First-principles data

| crystal | symmetry | method | shear modulus [GPa] | Young's modulus [GPa] | Poisson ratio | density [g/cm³] | hydrostatic bulk modulus [GPa] | universal anisotropy index |
|---|---|---|---|---|---|---|---|---|
| monoclinic Gd3Ni2 | #12 | r2SCAN meta-GGA | 19.3 | 52.0 | 0.35 | 8.49 | 55.4 | 1.2 |